nevskite (BiSe) (space group #164), -3% biaxial strain in the (0001) plane / GFN1-xTB (tight binding) / energy relative to the unstrained cell 11.30 meV/atom / mean in-plane stress, positive in tension -2.292 GPa
monoclinic TiSi2O6 (space group #5), -1% biaxial strain in the (100) plane / DFT (PBE) / energy relative to the unstrained cell 0.538 meV/atom / mean in-plane stress, positive in tension -0.610 GPa
tetragonal PdCoFe2 (space group #123), -0.8% uniaxial strain along [100] / EAM (force field) / energy relative to the unstrained cell 0.118 meV/atom / uniaxial stress, positive in tension -0.435 GPa
anatase TiO2, +1.6% biaxial strain in the (100) plane / CHGNet 0.3.0 (machine-learned potential) / energy relative to the unstrained cell 3.239 meV/atom / mean in-plane stress, positive in tension 2.857 GPa